Calculated properties

[r²SCAN with semicore states] amorphous oxide of In and Ga in the atomic ratio 1:1, O atom (bonded to 1 In and 2 Ga at 1.84 to 2.10 Å), sample 4, generated by quenching, no defect introduced (remark: such values missed their lab check; a learned potential made the glass): ¹⁷O quadrupole coupling C_Q (eQV_zz/h) = 5.45 MHz
[HSE06 on r²SCAN geometries] amorphous InGaZnO4 cooled from the melt at 3 K/ps, O atom (bonded to 4 In; 3.68 Å from the defect) at interstitial H (charge -1; as H on metal; nearest metals Zn at 1.6 Å, Zn at 1.7 Å, Ga at 2.7 Å, In at 2.9 Å and In at 3.3 Å) (remark: such values missed their lab check; a learned potential made the glass; usually not the lowest form at this charge): ¹⁷O quadrupole coupling C_Q (eQV_zz/h) = 3.10 MHz
[r²SCAN with semicore states] amorphous oxide of In and Zn in the atomic ratio 1:3, O atom (bonded to 1 In and 3 Zn at 1.93 to 2.11 Å), sample 2, generated by quenching, no defect introduced (remark: such values missed their lab check; a learned potential made the glass; the sign means little, as η is near 1): ¹⁷O quadrupole coupling C_Q (eQV_zz/h) = 2.43 MHz
[HSE06 on r²SCAN geometries] amorphous indium gallium zinc oxide with an atomic ratio of In:Ga:Zn = 1:3:6, O atom (bonded to 1 Ga and 3 Zn; 2.38 Å from the defect) at an O vacancy (charge +2; the missing O was bonded to 1 Ga and 3 Zn; nearest metals Zn at 2.1 Å, Zn at 2.4 Å, Ga at 2.5 Å, Ga at 2.9 Å and Zn at 3.2 Å) (remark: such values missed their lab check; a learned potential made the glass; the structure isn't a minimum in HSE06; includes a lasting rearrangement of the glass): ¹⁷O quadrupole coupling C_Q (eQV_zz/h) = 2.19 MHz